{"formula": "LuScMn2Fe2C4", "sg": "C2, #5", "xc": "SOGGA11", "calculated band-gap energy [eV]": 0.00}
{"formula": "RbLiHgF6", "sg": "P312, #149", "case": "(11-20) facet, film thickness 10.8 Å", "xc": "MS0", "ionization potential (IP) [eV]": 7.98}
{"formula": "GaAl2P3", "sg": "P31m", "case": "(10-10) surface, 11.6 Å film", "xc": "HSEsol", "remark": "doubtful: it includes the strain energy of another functional's geometry", "surface energy per unit area [J m⁻²]": 0.90}
{"formula": "InAl3As4", "sg": "P3m1, #156", "case": "(11-20) facet, film thickness 10.2 Å", "xc": "HSE06", "calculated minimum vertical band gap [eV]": 2.207}
{"formula": "trigonal Li2ZrF6", "case": "(10-11) facet, film thickness 12.6 Å", "xc": "LDA", "ionization potential (IP) [eV]": 9.94}
{"formula": "Ta4MoCr", "sg": "P4/mmm, #123", "case": "neutral Ta on the Cr site (TaCr), 24-atom simulation cell, with respect to the elemental phases", "xc": "OFR2", "remark": "doubtful: it includes the strain energy of another functional's geometry", "E_f [eV]": 0.23}
{"formula": "IrRh2Al3", "sg": "P4/mmm, #123", "xc": "r2SCAN", "unit-cell edge length a [Å]": 2.981, "lattice parameter c [Å]": 8.956}
{"formula": "Hf4C3N", "case": "(110) film, about 11 Å thick ({100} on the underlying cubic axes)", "xc": "rev-vdW-DF2", "DOS within ~0.2 eV of EF [states/eV per atom]": 0.164}
{"formula": "Na2LiWO3F3", "sg": "R3, #146", "xc": "r2SCAN", "volume per atom [Å3/atom]": 12.2}
{"formula": "TaWMo4RuIr", "sg": "Pmm2, #25", "xc": "PBEsol", "volume per atom [Å3/atom]": 15.3}
{"formula": "Sn2HfSiO6", "sg": "R3, #146", "case": "two-dimensional structure, 2 monolayers", "xc": "rVV10", "energy of cleavage [J m⁻²]": 0.35}
{"formula": "HfVS2Se2", "case": "two-dimensional structure", "xc": "r2SCAN", "E_vac − EF [eV]": 6.03}
{"formula": "Zn3Sb2O6", "sg": "P21/c, #14", "xc": "r2SCAN", "enthalpy of formation [eV/atom]": -1.52}
{"formula": "CaSc4Zn5", "sg": "P4/mmm, #123", "xc": "HSE06", "calculated band-gap energy [eV]": 0.00}
{"formula": "Sn3PtS5Se3", "sg": "P3m1, #156", "case": "Al on the Sn site (AlSn) (site 2 of 3), sublattice concentration 1/9", "xc": "r²SCAN+D3(BJ)", "unit-cell edge length a [Å]": 3.686, "lattice parameter c [Å]": 22.75, "average distance from the dopant site to its 6 nearest neighbors [Å]": 2.457, "volumetric strain based on volume per atom [%]": -3.737}
{"formula": "Zr10FeSb5", "sg": "C2", "case": "Sc substituting for Zr (6-fold site), 1 in 20", "xc": "SevenNet-l3i5 (machine-learned potential)", "energy of substitution [eV]": -0.01}